| crystal | symmetry | case | functional | total magnetic moment per atom [μB per atom] |
|---|---|---|---|---|
| Ni₅PdFeMn | Amm2, #38 | uniaxial [010] strain of -3.6%, laterally clamped | GGA-PBE | 1.21 |
| CoVTaSc | P4mm, #99 | lattice parameters set to ScTaMnCo values | r2SCAN meta-GGA | 0.72 |
| MnNa₂Cl₄ | Pbam, #55 | opposite spins on successive (010) layers | GGA-PBE | 0.00 |
| Cu2CoSnSe4 | Fmm2 | +0.75% shear strain between [100] and [010] | WC | 0.00 |